Calculations on Ba2YFeO6 (space group Fm-3m) (at 300 K) with r2SCAN+U yield a phonon thermal conductivity of 7.7 W/(m·K), a lattice thermal conductivity without isotope scattering of 7.8 W/(m·K), a lattice thermal conductivity of a polycrystal with 100 nm grains of 5.1 W/(m·K), a lattice thermal diffusivity (D_lat) of 3.1 mm²/s, a heat capacity at constant volume (C_v) of 2.48 MJ/(m³ K) and a heat-capacity-weighted anharmonic phonon linewidth as a percentage of frequency of 1.5.
Calculations on ilmenite CdTiO3 (at 300 K) with DFT (r2SCAN) yield a lattice thermal conductivity along the a axis of 6.4 W/(m·K), a b-axis lattice thermal conductivity of 6.4 W/(m·K) and a lattice thermal conductivity along [001] of 5.6 W/(m·K).
With DFT (r2SCAN), we obtain for MgTi2O2(PO4)2 (space group P21/c) (at 300 K) a phonon thermal conductivity of 5.7 W/(m·K), a lattice thermal conductivity without isotope scattering of 5.7 W/(m·K), a lattice thermal conductivity of a polycrystal with 100 nm grains of 4.2 W/(m·K), a lattice thermal diffusivity (D_lat) of 2.4 mm²/s, a heat capacity at constant volume (C_v) of 2.35 MJ/(m³ K) and a heat-capacity-weighted anharmonic phonon linewidth as a percentage of frequency of 1.7.
Calculations on 3R-CuAlO2 (at 300 K) with DFT (r2SCAN) yield a lattice thermal conductivity along the a axis of 56 W/(m·K), a b-axis lattice thermal conductivity of 56 W/(m·K) and a lattice thermal conductivity along [001] of 75 W/(m·K). In experiments on it, the thermal conductivity is 3.5 W/(m K) (delafossite, 298 K, bulk material).
With r2SCAN+rVV10, we obtain for MgCdTe2 (magnesium cadmium telluride) (space group Pmn2_1, No. 31) (at 300 K) a lattice thermal conductivity along the a axis of 4.6 W/(m·K), a b-axis lattice thermal conductivity of 3.7 W/(m·K) and a lattice thermal conductivity along [001] of 4.4 W/(m·K).
Calculations on SrSiTeO6 (space group P312, No. 149) (at 300 K) with DFT (r2SCAN) yield a phonon thermal conductivity of 11 W/(m·K), a lattice thermal conductivity without isotope scattering of 11 W/(m·K), a lattice thermal conductivity of a polycrystal with 100 nm grains of 7.0 W/(m·K), a lattice thermal diffusivity (D_lat) of 4.8 mm²/s, a heat capacity at constant volume (C_v) of 2.22 MJ/(m³ K) and a heat-capacity-weighted anharmonic phonon linewidth as a percentage of frequency of 0.94.
Calculations on BaAl4O7 (barium aluminum oxide) (space group C2/c, No. 15) (at 600 K) with DFT (r2SCAN) yield a lattice thermal conductivity along the a axis of 3.0 W/(m·K), a b-axis lattice thermal conductivity of 3.4 W/(m·K) and a lattice thermal conductivity along [001] of 5.1 W/(m·K).
With DFT (r2SCAN), we obtain for NiGaS2 (nickel gallium sulfide) (space group I2_12_12_1, No. 24) (at 600 K) a lattice thermal conductivity along the a axis of 1.9 W/(m·K), a b-axis lattice thermal conductivity of 1.8 W/(m·K) and a lattice thermal conductivity along [001] of 1.8 W/(m·K).
With DFT (r2SCAN), we obtain for stannite Cu2CdSnS4 (space group I-42m, No. 121) (at 300 K) a phonon thermal conductivity of 6.1 W/(m·K), a lattice thermal conductivity without isotope scattering of 6.1 W/(m·K), a lattice thermal conductivity of a polycrystal with 100 nm grains of 2.8 W/(m·K), a lattice thermal diffusivity (D_lat) of 3.4 mm²/s, a heat capacity at constant volume (C_v) of 1.80 MJ/(m³ K) and a heat-capacity-weighted anharmonic phonon linewidth as a percentage of frequency of 2.1.
Calculations on Sr2ZnAs2 (strontium zinc arsenide) (space group Ibam, No. 72) (at 300 K) with r2SCAN+rVV10 yield a lattice thermal conductivity along the a axis of 2.2 W/(m·K), a b-axis lattice thermal conductivity of 1.9 W/(m·K) and a lattice thermal conductivity along [001] of 2.5 W/(m·K).
Calculations on MnZr2TaO8 (space group C2/m) (at 600 K) with r2SCAN+U yield a lattice thermal conductivity along the a axis of 3.4 W/(m·K), a b-axis lattice thermal conductivity of 3.8 W/(m·K) and a lattice thermal conductivity along [001] of 4.0 W/(m·K).
Calculations on MnOF (space group Imma, No. 74) (at 300 K) with r2SCAN+U yield a lattice thermal conductivity along the a axis of 19 W/(m·K), a b-axis lattice thermal conductivity of 4.9 W/(m·K) and a lattice thermal conductivity along [001] of 7.9 W/(m·K).
With r2SCAN+rVV10, we obtain for Cs3Nb2Cl9 (cesium niobium chloride) (space group P6_3/mmc, No. 194) (at 300 K) a lattice thermal conductivity along the a axis of 0.57 W/(m·K), a b-axis lattice thermal conductivity of 0.57 W/(m·K) and a lattice thermal conductivity along [001] of 0.56 W/(m·K).
With DFT (r2SCAN), we obtain for AgMg2AlS4 (silver magnesium aluminum sulfide) (space group I-42m, No. 121) (at 300 K) a lattice thermal conductivity along the a axis of 3.5 W/(m·K), a b-axis lattice thermal conductivity of 3.5 W/(m·K) and a lattice thermal conductivity along [001] of 3.8 W/(m·K).
Calculations on La3Si2O8Cl (space group C2/c, No. 15) (at 600 K) with DFT (r2SCAN) yield a lattice thermal conductivity along the a axis of 1.0 W/(m·K), a b-axis lattice thermal conductivity of 0.97 W/(m·K) and a lattice thermal conductivity along [001] of 1.3 W/(m·K).
With r2SCAN+rVV10, we obtain for Ca2TeSe (space group R-3m) (at 300 K) a lattice thermal conductivity along the a axis of 6.6 W/(m·K), a b-axis lattice thermal conductivity of 6.6 W/(m·K) and a lattice thermal conductivity along [001] of 7.1 W/(m·K).